* GeN₂OSi (space group P2₁): MS1 energy relative to the composition-weighted average of Si₂N₂O and Ge₂N₂O in their Cmc21 forms 3.071 meV atom⁻¹